Calculated properties

DFT-r2SCAN predicts that Au4In2AlSn3 in P3m1 has an unscreened plasma frequency of 5.42 eV, a root-mean-square Fermi velocity of 8.94 ×10⁵ m/s, a ρ·λ of 16.1 ×10⁻¹⁶ Ω m², a minimum plasma frequency of 4.05 eV, a ħω_p (max) of 5.99 eV and a ρλ product along the best axis of 13.2 ×10⁻¹⁶ Ω m². DFT-r2SCAN gives Sc3Zn7Ga2 in R-3m an unscreened plasma frequency of 3.33 eV, a root-mean-square Fermi velocity of 3.36 ×10⁵ m/s, a ρ·λ of 16.2 ×10⁻¹⁶ Ω m², a minimum plasma frequency of 3.31 eV, a ħω_p (max) of 3.35 eV and a ρλ product along the best axis of 16.1 ×10⁻¹⁶ Ω m². r2SCAN+rVV10 predicts that PdRh2Te6 in P-31m has an unscreened plasma frequency of 4.71 eV, a root-mean-square Fermi velocity of 7.20 ×10⁵ m/s, a ρ·λ of 17.5 ×10⁻¹⁶ Ω m², a minimum plasma frequency of 3.99 eV, a ħω_p (max) of 5.03 eV and a ρλ product along the best axis of 15.5 ×10⁻¹⁶ Ω m². DFT-r2SCAN gives Y2Pt3Si5 in Ibam an unscreened plasma frequency of 2.88 eV, a root-mean-square Fermi velocity of 4.75 ×10⁵ m/s, a ρ·λ of 30.5 ×10⁻¹⁶ Ω m², a minimum plasma frequency of 2.08 eV, a ħω_p (max) of 3.22 eV and a ρλ product along the best axis of 24.6 ×10⁻¹⁶ Ω m².